DFT results

CdVO$_{3}$ (Pnma, #62), neutral O vacancy (4-fold site), calculated in a cell of 40 atoms; hybrid DFT (HSE06); max. displacement of host atoms: 0.388 Å
La$_{3}$AuZn$_{2}$, (110)-oriented slab, thickness t ≈ 8 Å; DFT (r2SCAN); computed VBM–CBM gap: 0.00 eV